Calculated properties

alpha-Al2O3 (R-3c), Al-site Ag (Ag_{Al}), charge -1, spin 1/2, about C1 symmetry, nucleus: Al with 6 O at 1.82 to 2.01 Å, 2.83 Å from the atom with the most spin by HSE (remark: the isotropic part lacks core polarization) => ²⁷Al isotropic hyperfine coupling constant -5.17 MHz, axial part b of the aluminum-27 hyperfine interaction (A∥ = A_iso + 2b) 0.51 MHz
gaseous TiCp(OH), name: (cyclopentadienyl)(hydroxo)titanium by binary-encounter-Bethe (BEB) theory on G0W0 levels//ωB97X-D3(BJ) (remark: not checked against measurements) => total electron-impact ionization cross section Q_ion(8 eV) 0.274 Å², total electron-impact ionization cross section Q_ion(10 eV) 0.928 Å², total electron-impact ionization cross section Q_ion(12 eV) 2.02 Å², total electron-impact ionization cross section Q_ion(15 eV) 4.14 Å², total electron-impact ionization cross section Q_ion(20 eV) 7.95 Å², total electron-impact ionization cross section Q_ion(30 eV) 13.3 Å²
the reaction Ni(acac)* → Ni* + acac* on Al-terminated Ni2Al3(10-11), acac: acetylacetonate by harmonic transition-state theory on rev-vdW-DF2 (remark: this method missed its lab check on barriers; the barrier may be too low, as DFT didn't follow the whole path; the barrier may be far too high, as the path may not begin at the reactant's lowest pose; an earlier saddle may be higher) => log10 of the forward rate coefficient in s⁻¹ at 200 °C 3.3, log10 of the forward rate coefficient in s⁻¹ at 300 °C 5.2, log10 of the forward rate coefficient in s⁻¹ at 400 °C 6.4, log10 of the reverse rate coefficient in s⁻¹ per surface site at 300 °C, for unit coverages of the reacting species 5.3
bond scission of adsorbed CH2CHCH2 that gives CH2CHCH* and H* on platinum (111) by r2SCAN+rVV10//rev-vdW-DF2 (remark: not checked against measurements) => ΔrE for separately adsorbed species 0.01 eV
the reaction MoH2Cp2* → MoH2(cyclo[CCHCHCHCH])(Cp)* + H* on Si-terminated tetragonal MoSi2(112) precovered with 6.1 Cl per nm², 1.65 nm² cell by harmonic transition-state theory on optB88-vdW//rev-vdW-DF2 (remark: the same calculation in rev-vdW-DF2 missed its lab check on clean surfaces' barriers; the surface itself rearranges; the layer rearranges into a higher form than its reference, and a lower one may exist; the search may have missed a lower arrangement of the layer; may include a further rebuilding of the surface; may be too fast, as any rise to the separated fragments isn't counted) => log10 of the reactive sticking probability at 300 °C, assuming no blocking by the layer -11.5
near-interface oxygen vacancy in a-HfO2/a-SiO2, structural model 2, within non-crystalline HfO2, 1.0 Å from interface no. 1 by HISS (remark: one site in one model; the same calculation in HSE06 missed its lab check) => (+1/0) charge transition level above the a-HfO2 VBM 4.47 eV
single magnesium atom in place of Si in the top plane of the Si/Ti-terminated C54 TiSi2 (131) surface, indexed with a < b < c, Mg off-site after relaxation by BEEF-vdW on rescaled rev-vdW-DF2 geometries (remark: the same calculation in rev-vdW-DF2 missed its lab check on pure metals) => substitutional formation energy E_form (Mg supplied by solid magnesium, Si removed to solid silicon) 0.67 eV, segregation energy relative to the equivalent site 4.6 Å below the surface (negative if this site is favored) -0.92 eV
α-quartz SiO2 (P3_221), Hf–Zr defect pair (Hf_{Si}–Zr_{Si}), charge +1, spin 1/2, about C1 symmetry, nucleus: O with 1 Hf at 2.08 Å and 1 Zr at 2.19 Å, with the most spin by PBEsol on HSE06 geometries => isotropic ¹⁷O HFCC -22.0 MHz, anisotropic ¹⁷O hyperfine coupling constant b (A∥ = a + 2b) -104 MHz, ¹⁷O quadrupolar coupling constant CQ -11.8 MHz, N↑ − N↓ in the atom's Voronoi cell 0.727 electrons
vitreous As2Se3, one N2 molecule, bottleneck of one cell, d(center–nearest atom) = 2.19 Å in the unperturbed host, guest–host d_min = 2.99 Å for N···As by r2SCAN+rVV10 (remark: not checked against measurements; a learned potential made the glass; what the saddle joins is unconfirmed; the barrier is only a lower bound for its path) => bottleneck energy of the easiest permeation path through the glass, relative to the permeant in vacuum 0.96 eV, diffusion barrier (highest point on the lowest-barrier path through the glass, relative to the lowest-energy site) 0.93 eV, ZPE correction to the permeation barrier 0.03 eV
amorphous oxide of In and Ga in the atomic ratio 1:5, O atom (bonded to 3 Ga; 3.82 Å from the defect) at interstitial H (charge -1; as a hydroxyl; nearest metals Ga at 2.5 Å, Ga at 2.5 Å, Ga at 2.6 Å, Ga at 2.6 Å and Ga at 2.9 Å) by HSE06 on r2SCAN geometries (remark: such values missed their lab check; a learned potential made the glass; metals trap two of the electrons, and in HSE06 such forms are almost never as stable as charge +1; includes a lasting rearrangement of the glass) => ¹⁷O quadrupolar coupling constant C_Q 4.51 MHz
amorphous oxide of In and Zn in the atomic ratio 1:5, Zn atom (neighbours O at 1.94, 1.96 and 1.97 Å; H at 1.63 Å; nearest metal Zn at 2.73 Å; 1.63 Å from the defect) at interstitial H (charge -1; as H on metal; nearest metals Zn at 1.6 Å, Zn at 1.6 Å, Zn at 2.6 Å, Zn at 2.7 Å and Zn at 2.9 Å) by HSE06 ΔSCF on r2SCAN geometries (remark: not checked against measurements; a learned potential made the glass; the structure isn't a minimum in HSE06; usually not the lowest form at this charge; includes a lasting rearrangement of the glass; without the cell's charged background, about 0.2 eV higher per unit of positive charge) => core-electron binding energy shift ΔCEBE of Zn 2p from the Zn mean in the defect-free film -0.04 eV
vitreous GeO2, reaction Ge-O + CH3OH → Ge-OCH3 + H-O of one molecule with one Ge-O bond, before reaction, molecule next to a 1.76 Å scissile bond chosen as representative, where the attacked germanium has 4 O ligands and the leaving oxygen binds 2 Ge at 116° to the bond by r2SCAN+rVV10 (remark: a learned potential made the glass) => Bader charge on Ge at the site of attack 2.52 e, QTAIM charge of the leaving O atom -1.22 e, Bader charge of the oxygen from the molecule -1.22 e, Bader charge on the transferred H atom 0.65 e
amorphous oxide with a metal composition of In:Ga:Zn = 4:1:1, O atom (of those within 4 Å) whose 1s level changes most at an O vacancy (charge +2) by HSE06 ΔSCF on r2SCAN geometries (remark: not checked against measurements; a learned potential made the glass; without the cell's charged background, about 0.2 eV higher per unit of positive charge; some sites include a lasting rearrangement of the glass) => O 1s ⟨ΔEb⟩ over the 6 sites with bonds to 4 In (zero at the mean O binding energy of the film without defects) 0.32 eV, O 1s core-level shift (CLS) averaged over the 4 sites with 1 In, 1 Ga and 1 Zn as bonded neighbours, referenced to the mean O binding energy in the defect-free film 0.23 eV
ordered In0.25Al0.75P (P-43m), Al-site Si (Si_{Al}), atomically ordered alloy by r²SCAN => Bader charge on Si for defect charge state q = +1 2.01 e
pristine (-111) facet of m-ZrO2, surface O atom (bonded to 3 Zr, and to Si of the adsorbate; 0.7 Å below the adsorbate-free surface's top heavy atom) beside intact adsorbed SiH2(NEt2)2, θ = 0.75 nm⁻² by PBEsol ΔSCF on r2SCAN+rVV10 geometries (remark: its lab check passed, but had no case like this) => O 1s core-level binding energy (CLBE, from the surface's pre-adsorption vacuum level, aligned to one measured peak) 535.90 eV, O 1s binding energy shift relative to the substrate peak 0.56 eV
chlorine incorporated in place of oxygen in an amorphous Ga-Zn-O network (Ga-to-Zn ratio of 1 to 1), n-type limit (EF at the CBM), references ½Cl2 and ½O2 by HSE (remark: a learned potential made the glass; not checked against measurements) => σ of the defect formation energy E^f over all sampled sites for q = +1 0.33 eV